Within DFT (r2SCAN), Ni<sub>2</sub>PdGa<sub>3</sub> (Cmmm, no. 65) is found to have an energy of formation of -0.42 eV per atom.
Within DFT (r2SCAN), RbLiBaCaH<sub>6</sub> (F-43m, no. 216) is found to have an energy of formation of -0.49 eV per atom.
FeBeSi (I4mm, no. 107) was studied in DFT (r2SCAN), where its energy of formation equals -0.25 eV per atom.
Co<sub>18</sub>Ni<sub>14</sub>IrCu<sub>11</sub> (R3m, no. 160) was studied in DFT (r2SCAN), where its energy of formation equals 0.01 eV per atom.
Within r²SCAN+rVV10, HgCd<sub>3</sub>Zn<sub>2</sub>Te<sub>2</sub>Se<sub>4</sub> (P-4m2, no. 115) is found to have an energy of formation of -0.60 eV per atom.
Within r²SCAN+rVV10, Na<sub>2</sub>GeO<sub>3</sub> (Cmc2<sub>1</sub>, no. 36) is found to have an energy of formation of -1.98 eV per atom.
Within DFT (r2SCAN), ReSb5O12(SO4)4 (P-1) is found to have an energy of formation of -1.35 eV per atom.
Ag2NiFeSe4 (I-4) was studied in r²SCAN+rVV10, where its energy of formation equals -0.19 eV per atom.
RbGaC<sub>9</sub>Te<sub>2</sub> (Pmna, no. 53) was studied in r²SCAN+rVV10, where its energy of formation equals -0.21 eV per atom.
Within r²SCAN+rVV10, Pb<sub>15</sub>GdPS<sub>15</sub> (I4mm, no. 107) is found to have an energy of formation of -0.75 eV per atom.
CaMg<sub>7</sub>Ni<sub>2</sub>O<sub>10</sub> (C2/m, no. 12) was studied in DFT (r2SCAN), where its energy of formation equals -2.60 eV per atom.
Within DFT (r2SCAN), Pt<sub>8</sub>Sn (I4/mmm, no. 139) is found to have an energy of formation of -0.17 eV per atom.
Sc<sub>5</sub>In<sub>7</sub>Pb<sub>8</sub> (I4/m, no. 87) was studied in DFT (r2SCAN), where its energy of formation equals -0.23 eV per atom.
Ru<sub>9</sub>Rh<sub>6</sub>PdAu<sub>8</sub> (C2/m, no. 12) was studied in DFT (r2SCAN), where its energy of formation equals 0.04 eV per atom.
Ra<sub>2</sub>Fe<sub>2</sub>GeO<sub>7</sub> (P2<sub>1</sub>, no. 4) was studied in r²SCAN+U, where its energy of formation equals -2.29 eV per atom.
Cu<sub>3</sub>Sn<sub>4</sub>I (C2/m, no. 12) was studied in r²SCAN+rVV10, where its energy of formation equals 0.02 eV per atom.
LaCdTiNbO7 (Imma) was studied in DFT (PBEsol), where its energy of formation equals -2.80 eV per atom.
Y<sub>3</sub>BiS<sub>6</sub> (P2<sub>1</sub>/m, no. 11) was studied in hybrid DFT (HSE06), where its energy of formation equals -1.82 eV per atom.
Zr3NiPt2In2Te (Imm2) was studied in DFT (PBEsol), where its energy of formation equals -0.79 eV per atom.
Within DFT (r2SCAN), NiRhP<sub>6</sub> (C2/m, no. 12) is found to have an energy of formation of -0.47 eV per atom.
K<sub>2</sub>Zn<sub>13</sub>Te<sub>14</sub> (Cmm2, no. 35) was studied in r²SCAN+rVV10, where its energy of formation equals -0.56 eV per atom.
Within r²SCAN+rVV10, Li<sub>3</sub>Rh<sub>4</sub>AgCd<sub>4</sub>Sn<sub>4</sub> (P-43m, no. 215) is found to have an energy of formation of -0.33 eV per atom.
KCuZrSe<sub>3</sub> (Cmcm, no. 63) was studied in hybrid DFT (HSE06), where its energy of formation equals -1.30 eV per atom.
YScCoRuGa2 (Pmc21) was studied in DFT (r2SCAN), where its energy of formation equals -0.52 eV per atom.
Within DFT (r2SCAN), Bi<sub>2</sub>TiO<sub>5</sub> (Cmc2<sub>1</sub>, no. 36) is found to have an energy of formation of -2.08 eV per atom.
BaLa<sub>3</sub>S<sub>4</sub> (P6<sub>3</sub>/mmc, no. 194) was studied in r²SCAN+rVV10, where its energy of formation equals -2.44 eV per atom.
Sr<sub>12</sub>CoMo<sub>11</sub>O<sub>48</sub> (C2, no. 5) was studied in r²SCAN+U, where its energy of formation equals -2.56 eV per atom.
In the lab, BaO (Fm-3m) shows a formation enthalpy of -558 kJ/mol (298 K). rock-salt BaO (Fm-3m, no. 225) was studied in DFT-LDA, where its energy of formation equals -2.83 eV per atom.
GaGe<sub>2</sub>Sb (I-42d, no. 122) was studied in r²SCAN+rVV10, where its energy of formation equals 0.01 eV per atom.
Within r²SCAN+rVV10, Na2TlPt3Ir3B7N7Te12 (P3) is found to have an energy of formation of -0.78 eV per atom.
NdZnAsO (R-3m, no. 166) was studied in hybrid DFT (HSE06), where its energy of formation equals -1.91 eV per atom.
As measured, GeI2 (trigonal, P-3m1) has a formation enthalpy of -78 kJ/mol, or -0.269 eV/atom. GeI<sub>2</sub> (P-3m1, no. 164) was studied in r²SCAN+rVV10, where its energy of formation equals -0.31 eV per atom.